First-principles data

Crystal & System & Functional & Remark & Electron-impact total ionization cross section (TICS) at 70 eV [Å²] & Electron-impact total ionization cross section (TICS) at 100 eV [Å²] & Electron-impact total ionization cross section (TICS) at 200 eV [Å²] & Electron-impact total ionization cross section (TICS) at 500 eV [Å²] & Electron-impact total ionization cross section (TICS) at 1000 eV [Å²] \\
\hline
gaseous PhCHO & name: benzaldehyde & binary-encounter-Bethe (BEB) theory on Hartree-Fock orbitals with an ωB97M-V threshold & not checked against measurements & 14.9 & 14.7 & 11.9 & 7.12 & 4.35 \\
gaseous BBrI2 & name: bromodiiodoborane & binary-encounter-Bethe (BEB) theory on Hartree-Fock orbitals with an ωB97M-V threshold & not checked against measurements & 15.4 & 14.1 & 10.4 & 5.71 & 3.37 \\
gaseous NiH & name: nickel monohydride & binary-encounter-Bethe (BEB) theory on Hartree-Fock orbitals with an ωB97M-V threshold & not checked against measurements; Hartree-Fock's electronic state may differ from DFT's & 3.79 & 3.65 & 3.04 & 1.99 & 1.30 \\
gaseous Rh(OAc)2 & name: bis(acetato)rhodium & binary-encounter-Bethe (BEB) theory on Hartree-Fock orbitals with an ωB97M-V threshold & not checked against measurements; Hartree-Fock's electronic state may differ from DFT's & 17.4 & 17.9 & 15.3 & 9.56 & 5.94 \\
gaseous Sn(OH)2 & name: dihydroxotin & binary-encounter-Bethe (BEB) theory on Hartree-Fock orbitals with an ωB97M-V threshold & not checked against measurements & 7.15 & 7.05 & 5.73 & 3.44 & 2.10 \\
gaseous PCl & name: phosphorus monochloride & binary-encounter-Bethe (BEB) theory on Hartree-Fock orbitals with an ωB97M-V threshold & not checked against measurements & 6.84 & 6.40 & 4.78 & 2.67 & 1.59 \\
gaseous AlBr3(NHMe2) & name: tribromo(dimethylamine)aluminium & binary-encounter-Bethe (BEB) theory on Hartree-Fock orbitals with an ωB97M-V threshold & not checked against measurements & 21.7 & 20.6 & 15.7 & 8.92 & 5.34 \\
gaseous Nb(SH)5 & name: pentakis(sulfanyl)niobium & binary-encounter-Bethe (BEB) theory on Hartree-Fock orbitals with an ωB97M-V threshold & not checked against measurements; Hartree-Fock's electronic state may differ from DFT's & 23.3 & 21.9 & 16.6 & 9.37 & 5.59 \\
gaseous Ru(CO)4(N2) & name: tetracarbonyl(dinitrogen)ruthenium & binary-encounter-Bethe (BEB) theory on Hartree-Fock orbitals with an ωB97M-V threshold & not checked against measurements; Hartree-Fock's electronic state may differ from DFT's & 17.1 & 17.6 & 15.1 & 9.47 & 5.90 \\
gaseous GaBr3(NCMe) & name: (acetonitrile)tribromogallium & binary-encounter-Bethe (BEB) theory on Hartree-Fock orbitals with an ωB97M-V threshold & not checked against measurements & 20.3 & 19.4 & 15.0 & 8.78 & 5.36 \\
gaseous Zn(OH)(acac) & name: (acetylacetonato)(hydroxo)zinc & binary-encounter-Bethe (BEB) theory on Hartree-Fock orbitals with an ωB97M-V threshold & not checked against measurements & 16.7 & 17.1 & 14.7 & 9.30 & 5.86 \\
gaseous SiEtCl & name: chloro(ethyl)silicon & binary-encounter-Bethe (BEB) theory on Hartree-Fock orbitals with an ωB97M-V threshold & not checked against measurements & 12.1 & 11.5 & 8.79 & 5.00 & 2.99 \\